First-principles data

When NaRhS$_{2}$ (sodium rhodium sulfide) (P$\bar{3}$m1) is calculated with r2SCAN-L, the ΔE$_{f}$ is -0.93 eV atom⁻¹.
We ran DFT-LDA on Ba2SnBi2 (Cmc21) (remark: doubtful: it includes the strain energy of another functional's geometry) and found that its ΔE$_{f}$ is -0.79 eV atom⁻¹.
When CdSnS$_{2}$ (cadmium tin sulfide) (Amm2) is calculated with rev-vdW-DF2, the ΔE$_{f}$ is -0.50 eV atom⁻¹.
When GaAl$_{3}$P$_{2}$Sb$_{2}$ (Amm2) is calculated with PET-OMAD-S (machine-learned potential), the ΔE$_{f}$ is -0.26 eV atom⁻¹.
When Ba$_{4}$BiI$_{5}$ (barium bismuth iodide) (Immm) is calculated with GGA-PBEsol, the ΔE$_{f}$ is -1.77 eV atom⁻¹.
When Nb$_{10}$V intermetallic (C2/m) is calculated with HSE, the ΔE$_{f}$ is 0.02 eV atom⁻¹.
When Tl4HClBr2 (P2/m) is calculated with r²SCAN, the ΔE$_{f}$ is -0.68 eV atom⁻¹.
When Cs$_{2}$PdIClBr$_{2}$ (Pm) is calculated with r2SCAN+rVV10, the ΔE$_{f}$ is -1.54 eV atom⁻¹.
When Nb$_{4}$VC$_{3}$ (niobium vanadium carbide) (P6$_{3}$/mmc) is calculated with MACE-MPA-0 (machine-learned potential), the ΔE$_{f}$ is -0.40 eV atom⁻¹.
When Hg4AgAl3 (P4/mmm) is calculated with AM05, the ΔE$_{f}$ is -0.23 eV atom⁻¹.
When Lu$_{4}$FeZn$_{3}$ intermetallic (P4/mmm) is calculated with GAM, the ΔE$_{f}$ is -0.05 eV atom⁻¹.
We ran r²SCAN on PtIrNi2Al4 (Pmm2) and found that its ΔE$_{f}$ is -0.85 eV atom⁻¹.
We ran SevenNet-l3i5 (machine-learned potential) on VCr$_{7}$ intermetallic (I4/mmm) and found that its ΔE$_{f}$ is -0.06 eV atom⁻¹.
When Cu$_{4}$Zn$_{3}$ intermetallic (Immm) is calculated with AM05 (remark: doubtful: it includes the strain energy of another functional's geometry), the ΔE$_{f}$ is -0.09 eV atom⁻¹.
When Ba$_{2}$Al$_{3}$GaSe$_{8}$ (barium aluminum gallium selenide) (Pm) is calculated with GGA-PBEsol, the ΔE$_{f}$ is -1.23 eV atom⁻¹.
When Y2AsSb (R-3m) is calculated with GGA-PBEsol, the ΔE$_{f}$ is -1.38 eV atom⁻¹.